Simulation summary

We ran DFT-PBEsol on RbAgC<sub>2</sub> in P4/mmm, no. 123 and found that its ΔH<sub>f</sub> is 0.4 eV atom⁻¹.
We ran DFT (r2SCAN) on CSi11 in P3m1 and found that its ΔH<sub>f</sub> is 0.2 eV atom⁻¹.
We ran DFT (r2SCAN) on La2ZnSi in Fm-3m and found that its ΔH<sub>f</sub> is -0.5 eV atom⁻¹.
We ran r²SCAN+SOC on GaGeBi in R-3m, no. 166 and found that its ΔH<sub>f</sub> is 0.1 eV atom⁻¹.
When Y<sub>3</sub>ScC<sub>2</sub>Se<sub>2</sub> in P3m1, no. 156 is calculated with DFT-PBEsol, the ΔH<sub>f</sub> is -1.2 eV atom⁻¹.
When LiFe2IO6 in R3 is calculated with hybrid DFT (HSE06), the ΔH<sub>f</sub> is -1.2 eV atom⁻¹.
When Ag3Au5 in Amm2 is calculated with r²SCAN+SOC, the ΔH<sub>f</sub> is -0.1 eV atom⁻¹.
When Sn<sub>2</sub>CGe in Fmm2, no. 42 is calculated with SevenNet-0 (machine-learned potential), the ΔH<sub>f</sub> is 0.6 eV atom⁻¹.
When Nb<sub>4</sub>WC<sub>2</sub>N<sub>3</sub> in P-6m2, no. 187 is calculated with DFT (r2SCAN), the ΔH<sub>f</sub> is -0.9 eV atom⁻¹.
We ran DFT (LDA) on GeSi<sub>11</sub> in P3m1, no. 156 (remark: doubtful: it includes the strain energy of another functional's geometry) and found that its ΔH<sub>f</sub> is 0.0 eV atom⁻¹.
When AgZr<sub>4</sub>InC<sub>2</sub> in P-6m2, no. 187 is calculated with OFR2, the ΔH<sub>f</sub> is -0.7 eV atom⁻¹.
We ran MACE-MPA-0 (machine-learned potential) on YZr<sub>2</sub>N<sub>3</sub> in I4/mmm, no. 139 and found that its ΔH<sub>f</sub> is -1.7 eV atom⁻¹.